First-principles data

DD-r2SCANH with spin-orbit coupling predicts that CuZn2AlSe4 [I-42m, no. 121] has an excess of the smallest direct bandgap over the fundamental bandgap at the DD-r2SCANH level of 0.00 eV.